DFT results

monoclinic ZrO2 (P21/c), Nb on Zr's site next to a vacancy of O, charge -2, spin 1/2, on the O site with 4 Zr at a mean 2.21 Å, about C1 symmetry, nucleus: O with 2 Zr at 2.02 to 2.04 Å and 1 Nb at 2.07 Å, 2.07 Å from the atom with the most spin; r²SCAN on HSE06 geometries (remark: in a test radical the isotropic part was over 25% off the all-electron value); ¹⁷O A_iso: -6.79 MHz; A_dip(¹⁷O) (A∥ = A_iso + 2A_dip): -4.97 MHz
o-hafnium oxide (Pca21), Ti dopant on a Hf site (Ti(Hf)), charge +2, spin 1, about C1 symmetry, nucleus: O with 1 Ti at 1.91 Å and 2 Hf at 2.23 to 2.54 Å, 2.78 Å from the atom with the most spin; DD-PBE0 on HSE06 geometries (remark: a lower, rearranged state exists; the electron may be partly the host's own); ¹⁷O A_iso: -23.6 MHz; A_dip(¹⁷O) (A∥ = A_iso + 2A_dip): -37.6 MHz; oxygen-17 quadrupole coupling constant (QCC): -7.06 MHz; Voronoi spin population of the atom: 0.476 electrons
alpha-alumina, Se dopant on an O site (Se(O)), charge +1, spin 1/2, about C2 symmetry, nucleus: O with 4 Al at 1.83 to 1.98 Å, 2.92 Å from the atom with the most spin, mean of 2 alike; r²SCAN on HSE06 geometries (remark: this charge is never the stable one; in a test radical the isotropic part was over 25% off the all-electron value); ¹⁷O A_iso: -3.86 MHz; A_dip(¹⁷O) (A∥ = A_iso + 2A_dip): -2.41 MHz
HfZrO4 (Pc), La on Hf's site next to a vacancy of O, polar orthorhombic phase, Hf and Zr in alternate (001) planes, charge 0, spin 1/2, on the O site with 2 Hf and 1 Zr at a mean 2.11 Å, about C1 symmetry, nucleus: O with 2 Hf at 2.12 to 2.24 Å and 2 Zr at 2.15 to 2.20 Å, 2.2 Å from the atom with the most spin; r²SCAN on HSE06 geometries (remark: in a test radical the isotropic part was over 25% off the all-electron value); ¹⁷O A_iso: -11.2 MHz; A_dip(¹⁷O) (A∥ = A_iso + 2A_dip): -1.53 MHz
magnesium oxide, B–vacancy complex (B(Mg)–v(O)), charge 0, spin 1/2, about Cs symmetry, nucleus: O with 6 Mg at 2.05 to 2.12 Å, 4.18 Å from the atom with the most spin, mean of 2 alike; PBEsol on HSE06 geometries; ¹⁷O A_iso: -23.4 MHz; A_dip(¹⁷O) (A∥ = A_iso + 2A_dip): -2.01 MHz; oxygen-17 quadrupole coupling constant (QCC): -0.15 MHz; Voronoi spin population of the atom: 0.017 electrons
rutile germanium dioxide, N–N complex (N(O)–N(O)), charge 0, spin 1, about C2h symmetry, nucleus: O with 3 Ge at 1.88 to 1.92 Å, 2.69 Å from the atom with the most spin, mean of 4 alike; HSE06; ¹⁷O A_iso: -3.30 MHz; A_dip(¹⁷O) (A∥ = A_iso + 2A_dip): -1.73 MHz; oxygen-17 quadrupole coupling constant (QCC): 7.85 MHz; EFG asymmetry parameter η: 0.06; Voronoi spin population of the atom: 0.018 electrons; s contribution to the site's PAW-sphere spin magnetisation: 0.001 electrons
β-Ga2O3 (C2/m), Li on Ga's site next to S on O's site, charge +1, spin 1/2, on the Ga site with 4 O at a mean 1.84 Å and the O site with 3 Ga at a mean 1.91 Å, about C1 symmetry, nucleus: O with 3 Ga at 1.84 to 1.97 Å, 2.78 Å from the atom with the most spin; DD-PBE0 on HSE06 geometries (remark: this charge is never the stable one); ¹⁷O A_iso: -34.3 MHz; A_dip(¹⁷O) (A∥ = A_iso + 2A_dip): -12.3 MHz; oxygen-17 quadrupole coupling constant (QCC): 4.23 MHz; Voronoi spin population of the atom: 0.076 electrons
alpha-quartz SiO2 (P3221), Ir on Si's site, charge -1, spin 1, about C2 symmetry, nucleus: O with 2 Si at 1.60 to 1.62 Å, 4.34 Å from the atom with the most spin, mean of 2 alike; r²SCAN on HSE06 geometries (remark: in a test radical the isotropic part was over 25% off the all-electron value); ¹⁷O A_iso: -1.62 MHz; A_dip(¹⁷O) (A∥ = A_iso + 2A_dip): -0.46 MHz